{"formula": "Ca3ZnO", "sg": "R-3m", "case": "Cl substituting for O, 1 in 7", "xc": "DFT-LDA", "electronic density of states near the Fermi level (within about 0.4 eV) [states/eV per atom]": 0.657}